Simulation summary

Compound & Symmetry & Functional & Remark & Result & observed \\
\hline
CdBeRb2As2 & P-4m2 & DFT (r2SCAN) & - & density 4.561 g/cm³; mean distance to the nearest neighbour 2.909 Å; lattice constant a 4.419 Å; lattice constant c 8.246 Å; mean distance from the Be site to its 4 nearest neighbours 2.654 Å & - \\
CdLa & Cmcm & DFT (r2SCAN) & - & density 6.901 g/cm³; mean distance to the nearest neighbour 3.198 Å; lattice constant a 3.723 Å; lattice constant b 12.91 Å; lattice constant c 5.034 Å; mean distance from the Cd site to its 2 nearest neighbours 3.055 Å & - \\
Hg2GePbBi4 & I-4 & DFT (r2SCAN) & - & density 8.389 g/cm³; mean distance to the nearest neighbour 2.836 Å; lattice constant a 6.725 Å; lattice constant c 13.28 Å; mean distance from the Pb site to its 4 nearest neighbours 3.019 Å & - \\
ZrCdAg2Te4 & I-42m & DFT (r2SCAN) & - & density 5.677 g/cm³; mean distance to the nearest neighbour 2.787 Å; lattice constant a 6.493 Å; lattice constant c 12.90 Å; mean distance from the Zr site to its 4 nearest neighbours 2.768 Å & - \\
FeNaI4 & I-4 & DFT (r2SCAN) & not the ground state & density 3.531 g/cm³; mean distance to the nearest neighbour 2.648 Å; mean distance from the Na site to its 4 nearest neighbours 3.099 Å & - \\
MoTa4Nb & P3m1 & DFT (r2SCAN) & - & density 14.38 g/cm³; mean distance to the nearest neighbour 2.816 Å; lattice constant a 4.632 Å; lattice constant c 5.672 Å; mean distance from the Ta site to its 8 nearest neighbours 2.840 Å & - \\
Al2CoSc & P4/mmm & DFT (r2SCAN) & - & density 4.315 g/cm³; mean distance to the nearest neighbour 2.704 Å; mean distance from Sc to its 8 nearest neighbours 2.764 Å; mean distance from Co to its 8 nearest neighbours 2.764 Å & - \\
Mg4SSe3 & Pmmm & DFT (PBEsol) & - & density 3.894 g/cm³; mean distance to the nearest neighbour 2.666 Å; lattice constant a 3.804 Å; lattice constant b 5.387 Å; lattice constant c 7.619 Å; mean distance from the Mg site to its 6 nearest neighbours 2.693 Å & - \\
In4AlP4Bi & Imm2 & DFT (r2SCAN) & - & density 5.090 g/cm³; mean distance to the nearest neighbour 2.555 Å; lattice constant a 4.219 Å; lattice constant b 4.220 Å; lattice constant c 30.02 Å; mean distance from the Bi site to its 4 nearest neighbours 2.828 Å & - \\
CSi3 & P-3m1 & DFT (r2SCAN) & - & density 2.716 g/cm³; mean distance to the nearest neighbour 2.024 Å; lattice constant a 3.404 Å; lattice constant c 11.73 Å; mean distance from the C site to its 4 nearest neighbours 2.009 Å & - \\
Ti2ZrTe6 & P-31m & r2SCAN+D3(BJ) & - & density 6.206 g/cm³; mean distance to the nearest neighbour 2.791 Å; lattice constant a 6.680 Å; lattice constant c 6.596 Å; mean distance from the Zr site to its 6 nearest neighbours 2.869 Å & - \\
Ga2AgV & P4/mmm & DFT (r2SCAN) & - & density 8.209 g/cm³; mean distance to the nearest neighbour 2.694 Å; lattice constant a 2.722 Å; lattice constant c 8.140 Å; mean distance from the Ga site to its 12 nearest neighbours 2.777 Å & - \\
In3C2 & R-3m & DFT (r2SCAN) & - & density 7.592 g/cm³; mean distance to the nearest neighbour 2.349 Å; lattice constant a 3.469 Å; lattice constant c 23.20 Å; mean distance from the C site to its 6 nearest neighbours 2.389 Å & - \\
Ni2Mo & Fd-3m & DFT (r2SCAN) & - & density 9.892 g/cm³; mean distance to the nearest neighbour 2.465 Å; lattice constant a 6.592 Å; mean distance from the Mo site to its 16 nearest neighbours 2.763 Å & - \\
InBi2AsTa4O16 & P1 & DFT (r2SCAN) & - & density 8.463 g/cm³; mean distance to the nearest neighbour 1.944 Å; lattice constant a 5.397 Å; lattice constant b 7.631 Å; lattice constant c 7.704 Å; mean distance from In to its 6 nearest neighbours 2.206 Å & - \\
BeZn3S4 & P3m1 & DFT (r2SCAN) & - & density 3.778 g/cm³; mean distance to the nearest neighbour 2.248 Å; lattice constant a 3.715 Å; lattice constant c 12.26 Å; mean distance from the S site to its 4 nearest neighbours 2.284 Å & - \\
ZnPSeS2 & P-1 & HSE06+D3 & - & density 3.756 g/cm³; mean distance to the nearest neighbour 2.158 Å; lattice constant a 6.022 Å; lattice constant b 6.034 Å; lattice constant c 7.444 Å; mean distance from S to its nearest neighbour 2.017 Å & - \\
ScAuZn2 & Fm-3m & DFT (r2SCAN) & - & density 9.640 g/cm³; mean distance to the nearest neighbour 2.752 Å; lattice constant a 6.356 Å; mean distance from the Au site to its 12 nearest neighbours 2.894 Å & - \\
AlGaInBAs4 & I-4 & DFT (r2SCAN) & - & density 5.054 g/cm³; mean distance to the nearest neighbour 2.274 Å; lattice constant a 5.568 Å; lattice constant c 11.07 Å; mean distance from the As site to its first shell of neighbours 2.130 Å & - \\
Al2TaW5 & P-4m2 & DFT (r2SCAN) & - & density 15.32 g/cm³; mean distance to the nearest neighbour 2.571 Å; lattice constant a 5.005 Å; lattice constant c 4.993 Å; mean distance from the Ta site to its 14 nearest neighbours 2.908 Å & - \\
Sn2Ag4SeS3Te2 & P1 & DFT (r2SCAN) & - & density 5.458 g/cm³; mean distance to the nearest neighbour 2.521 Å; lattice constant a 7.158 Å; lattice constant b 7.291 Å; lattice constant c 7.307 Å; mean distance from Se to its 4 nearest neighbours 2.634 Å & - \\
Rb4Se3S & P3m1 & hybrid DFT (HSE06) & - & density 3.314 g/cm³; mean distance to the nearest neighbour 2.914 Å; lattice constant a 5.491 Å; lattice constant c 11.72 Å; mean distance from the Rb site to its 6 nearest neighbours 3.503 Å & - \\
WRuAl2 & I4/mmm & DFT (r2SCAN) & - & density 9.661 g/cm³; mean distance to the nearest neighbour 2.714 Å; lattice constant a 3.838 Å; lattice constant c 7.909 Å; mean distance from the Al site to its 12 nearest neighbours 2.741 Å & - \\
InCu3 & P63/mmc & DFT (r2SCAN) & - & density 9.166 g/cm³; mean distance to the nearest neighbour 2.596 Å; lattice constant a 5.447 Å; lattice constant c 4.308 Å; mean distance from the In site to its 12 nearest neighbours 2.725 Å & - \\
HgLi2Te2 & I4/mmm & hybrid DFT (HSE06) & - & density 5.115 g/cm³; mean distance to the nearest neighbour 2.772 Å; lattice constant a 4.221 Å; lattice constant c 17.11 Å; mean distance from the Li site to its 5 nearest neighbours 3.008 Å & - \\
Hf4InPtN2 & P-6m2 & DFT (r2SCAN) & - & density 13.64 g/cm³; mean distance to the nearest neighbour 2.426 Å; lattice constant a 3.230 Å; lattice constant c 14.18 Å; mean distance from the Pt site to its 12 nearest neighbours 3.024 Å & - \\
Mg2Sn4Te2SSe3 & Cm & DFT (PBEsol) & - & density 5.628 g/cm³; mean distance to the nearest neighbour 2.856 Å; lattice constant a 21.71 Å; lattice constant b 4.162 Å; lattice constant c 7.257 Å; β of the conventional cell 109.5 ° & - \\
AuPd5As & P4/mmm & DFT (r2SCAN) & - & density 11.95 g/cm³; mean distance to the nearest neighbour 2.580 Å; lattice constant a 3.994 Å; lattice constant c 7.003 Å; mean distance from the Au site to its 12 nearest neighbours 2.838 Å & - \\
MoW2Al3 & P2/m & DFT (r2SCAN) & - & density 9.772 g/cm³; mean distance to the nearest neighbour 2.656 Å; lattice constant a 2.710 Å; lattice constant b 4.549 Å; lattice constant c 7.545 Å; β of the conventional cell 95.79 ° & - \\
PdSi & P4/nmm & DFT (r2SCAN) & - & density 7.839 g/cm³; mean distance to the nearest neighbour 2.443 Å; lattice constant a 3.383 Å; lattice constant c 4.978 Å; mean distance from the Pd site to its 6 nearest neighbours 2.528 Å & PdSi (MnP type, Pnma): density = 7.62 g/cm³ (X-ray density) \\
Nb2WZrN4 & P3m1 & DFT (r2SCAN) & - & density 9.919 g/cm³; mean distance to the nearest neighbour 2.181 Å; lattice constant a 2.977 Å; lattice constant c 11.28 Å; mean distance from the W site to its 6 nearest neighbours 2.155 Å & - \\
SbO2F & Cc & rVV10 & - & density 5.542 g/cm³; mean distance to the nearest neighbour 1.995 Å; lattice constant a 8.677 Å; lattice constant b 5.208 Å; lattice constant c 5.551 Å; β of the conventional cell 124.4 ° & - \\